DFT results

r²SCAN+rVV10 gives Mo2TcSi (P42/mmc) a net magnetization of 0.00 Bohr magnetons per atom.
r²SCAN+U gives PrBi$_8$Fe$_7$B$_{16}$O$_{48}$ (R$\bar{3}$) (remark: 4f moments left out) a net magnetization of 0.06 Bohr magnetons per atom.